Within r2SCAN, RuNi3Al4 (Im-3m) is found to have a formation energy per atom of -0.71 eV atom⁻¹. Within PBEsol, Ni2Ga (I4/mcm) (at 8 GPa) is found to have a density of states within about 0.2 eV of the Fermi energy of 0.694 states/eV per atom. Within MVS, InGaS2Se (Cmc2_1) is found to have a hole effective mass (harmonic mean over directions) of 0.910 m_e. CoSi2 (I4/mcm) was studied in PBEsol+DMFT, where its largest persistent d-electron local moment in the paramagnet equals 0.051 μB, its instantaneous d-shell moment (maximum over sites) equals 1.321 μB and its quasiparticle mass renormalization equals 1.153.